Computed values

formula, case, functional, remark, distance from the projectile to its nearest atom (at 46.3 fs) [Å], distance from the projectile to its nearest atom (at 68.8 fs) [Å], distance from the projectile to its nearest atom (at 86.8 fs) [Å], distance from the projectile to its nearest atom (at 104.5 fs) [Å], distance from the projectile to its nearest atom (at 139 fs) [Å], distance from the projectile to its nearest atom (at 155.5 fs) [Å]
a-SiO2 bearing 4.1 Si–CH3 groups per nm², "one impact of a neutral 15 eV Ar atom, incident along the normal, aimed at a point 0.1 Å from the highest Si atom, on a line that passes 1.28 Å from H 1.7 Å above the top and 1.40 Å from C 0.8 Å above the top, slab at 0 K, depths below the host's highest atom, negative above it", r2SCAN molecular dynamics, "one trajectory, not a mean; a learned potential made the glass", 1.79, 2.46, 3.29, 2.90, 2.92, 3.41